{"compound": "solid Fe2(ptac)4(OEt)2", "system": "molecular crystal, sp. gr. P-1, Z(primitive) = 1", "method": "rev-vdW-DF2", "Fe-O bond length (avg.) [Å]": 2.016, "shortest intermolecular F···H distance [Å]": 2.54, "shortest intermolecular hydrogen–hydrogen contact distance [Å]": 2.29, "shortest intermolecular F···C distance [Å]": 3.16}